Simulation summary

SmTlTe₂ (space group No. 166) was studied in r2SCAN+rVV10 and r2SCAN, where its average longitudinal optical (LO) phonon energy equals 16 meV.
wurtzite CuI (space group P63mc) was studied in r2SCAN+rVV10 and r2SCAN, where its average longitudinal optical (LO) phonon energy equals 19 meV.
Within DFT (r2SCAN), ordered Mg₀.₇₅Hg₀.₂₅S (space group No. 215) is found to have an average longitudinal optical (LO) phonon energy of 35 meV.
Within DFT (r2SCAN), Ti₃O₃N₂ (space group No. 63) is found to have an average longitudinal optical (LO) phonon energy of 90 meV.
Mg₂BaSb₂ (space group No. 164) was studied in r2SCAN+rVV10 and r2SCAN, where its average longitudinal optical (LO) phonon energy equals 22 meV.
SrV₂O₆ (strontium metavanadate) (space group No. 62) was studied in DFT (r2SCAN), where its average longitudinal optical (LO) phonon energy equals 61 meV.
BeGeN2 (space group Pna21) was studied in DFT (r2SCAN), where its average longitudinal optical (LO) phonon energy equals 107 meV.
Within DFT (r2SCAN), HfZn₂O₄ (space group No. 12) is found to have an average longitudinal optical (LO) phonon energy of 67 meV.
YKS₂ (space group No. 166) was studied in r2SCAN+rVV10 and r2SCAN, where its average longitudinal optical (LO) phonon energy equals 38 meV.
AlSe (aluminum monoselenide) (space group No. 187) was studied in r2SCAN+rVV10 and r2SCAN, where its average longitudinal optical (LO) phonon energy equals 42 meV.
CsErS2 (space group P63/mmc) was studied in r2SCAN+rVV10 and r2SCAN, where its average longitudinal optical (LO) phonon energy equals 34 meV.
ScAgBaTe₃ (space group No. 11) was studied in r2SCAN+rVV10 and r2SCAN, where its average longitudinal optical (LO) phonon energy equals 21 meV.
Within DFT (r2SCAN), ordered Mg₀.₅Cd₀.₅O (space group No. 160) is found to have an average longitudinal optical (LO) phonon energy of 68 meV.
Within DFT (r2SCAN), CoSi₃P₃ (space group No. 4) is found to have an average longitudinal optical (LO) phonon energy of 46 meV.
ordered Mg₀.₅Hg₀.₅S (space group No. 160) was studied in DFT (r2SCAN), where its average longitudinal optical (LO) phonon energy equals 29 meV.
Within r2SCAN+rVV10 and r2SCAN, C4H5LiO6 (space group P21) is found to have an average longitudinal optical (LO) phonon energy of 61 meV.